First-principles data

Q: What does HSE06 give for PbSn2HgTe4 (P2/m)?
A: The volume is 31.6 Å³/atom.

Q: What does r2SCAN give for AlIr2Ti (Fm-3m, No. 225) (same cell size and shape as TiCo2Al) (remark: without LO-TO splitting)?
A: The top optical phonon is 411 cm-1.

Q: What does HSE06 give for Y5Si2O12 (C2/m)?
A: The volume is 12.1 Å³/atom.

Task: estimate the r2SCAN result for CuLaBaO4 (I4mm, No. 107) (ε_biax = +2% in the (001) plane) (remark: doubtful: two programs disagree under PBEsol).
Answer: longest distance from Cu to its first shell of neighbours 2.167 Å

Q: What does GLLB-SC give for ordered Mg0.75Zn0.25Te (P-43m, No. 215)?
A: The calculated smallest direct gap is 3.203 eV.

Q: What does r2SCAN give for GaN (P63/mmc, No. 194)?
A: The energy relative to the wurtzite structure is 613.1 meV/atom.

Q: What does HSE06 give for KAuCl2 (P63/mmc)?
A: The lattice constant a is 4.973 Å, the lattice constant c is 14.67 Å, the density is 3.246 g/cm³ and the mean distance to the nearest neighbour is 2.504 Å.

Task: estimate the r2SCAN result for LuFCl2 (C2/c, No. 15).
Answer: mean distance from Lu to its 2 nearest neighbours 2.126 Å